Simulation summary

Cs8AuTl6In5 in R-3c | r²SCAN+rVV10 | bulk modulus: 14 GPa